DFT results

Calculations on LaGa2AlSb4 (space group C2/m, #12) with r²SCAN yield an avg. NN distance at the La site (8 neighbors) of 3.245 angstrom.